First-principles data

compound & space group & method & interband ε$_2$ at 3 eV & interband ε$_2$ at 5 eV \\
\hline
La$_3$TiBi$_5$ & No. 193 & r2SCAN+rVV10 & 15 & 8.9 \\